Calculated properties

When orthorhombic MgCu$_2$O$_4$ (space group Pbcm) is calculated with DFT (r2SCAN), the volumetric mass density is 5.25 g/cc, the E$_{compound}$ − E$_{competing}$ phases is 12 meV atom⁻¹ and the E$_{coh}$ is 4.26 eV/atom.